Computed values

| formula | space group | theory | remark | formation energy referenced to the P-62m phases of CuCoAl and TaCoAl [meV per atom] |
|---|---|---|---|---|
| TaCu2Co3Al3 | Amm2, No. 38 | mBEEF | doubtful: it includes the strain energy of another functional's geometry | 26.17 |